First-principles data

At the LDA + Kubo-Greenwood on PBEsol geometries level, randomly distributed substitutional Ti on Sc sites in ScAl3 in Pm-3m, no. 221 (mean over directions with stationary atoms, defect-to-lattice-site ratio 12.0:100, or 48% of the scandium positions) (remark: the extrapolation to zero broadening is over 20% unsure) shows a residual resistivity of 15.7 μΩ cm and a residual resistivity per defect concentration of 1.3 μΩ cm per % of sites. At the LDA + Kubo-Greenwood on PBEsol geometries level, randomly distributed substitutional Cu on Ta sites in TaC in Fm-3m, no. 225 (mean over directions with stationary atoms, defect-to-lattice-site ratio 12.0:100, or 24% of the tantalum positions) (remark: not fully relaxed) shows a residual resistivity of 133 μΩ cm and a residual resistivity per defect concentration of 11 μΩ cm per % of sites. At the LDA + Kubo-Greenwood on PBEsol geometries level, randomly distributed substitutional In on Si sites in CoSi2 in Fm-3m, no. 225 (mean over directions with stationary atoms, defect-to-lattice-site ratio 2.9:100, or 4% of the silicon positions) shows a residual resistivity of 10.4 μΩ cm and a residual resistivity per defect concentration of 3.6 μΩ cm per % of sites. According to LDA + Kubo-Greenwood on PBEsol geometries, randomly distributed substitutional W on Ta sites in Ta in Im-3m, no. 229 (concentration of 6.0 per 100 host sites, no thermal vibrations, isotropic average) has a residual resistivity of 3.2 μΩ cm and a residual resistivity per defect concentration of 0.53 μΩ cm per % of sites. At the PBEsol + Kubo-Greenwood level, randomly distributed substitutional Si on Zr sites in Zr2Si in I4/mcm, no. 140 (mean over directions with stationary atoms, defect-to-lattice-site ratio 6.2:100, or 9% of the zirconium positions) shows a residual resistivity of 117 μΩ cm and a residual resistivity per defect concentration of 19 μΩ cm per % of sites. At the r2SCAN + Kubo-Greenwood on PBEsol geometries level, randomly distributed F interstitials in Al2Cu in I4/mcm, no. 140 (concentration of 6.2 per 100 host sites, no thermal vibrations, isotropic average) (remark: not checked against measurements) shows a residual resistivity of 22.2 μΩ cm and a residual resistivity per defect concentration of 3.6 μΩ cm per % of sites. According to LDA + Kubo-Greenwood on PBEsol geometries, a random distribution of silicon vacancies in Co2Si in Pnma, no. 62 (defect concentration 3.1 per 100 sites overall, 9% on the Si sublattice, FM starting configuration, frozen lattice, orientationally averaged, 1/ρ = 1/ρ_↑ + 1/ρ_↓) (remark: may be somewhat high, as the method gives the perfect crystal a resistivity too; spin mixing could raise it; unreliable and perhaps mostly an artifact, as the method gives even the perfect crystal a sizable resistivity; the host has few or slow carriers, so it may be off severalfold; any ferromagnetism of this host is weak, and may not be real) has a residual resistivity of 100 μΩ cm and a residual resistivity per defect concentration of 32 μΩ cm per % of sites. At the r2SCAN + Kubo-Greenwood on PBEsol geometries level, randomly distributed substitutional Ni on Ru sites in AlRu in Pm-3m, no. 221 (mean over directions with stationary atoms, defect-to-lattice-site ratio 11.8:100, or 24% of the ruthenium positions) shows a residual resistivity of 27.0 μΩ cm and a residual resistivity per defect concentration of 2.3 μΩ cm per % of sites.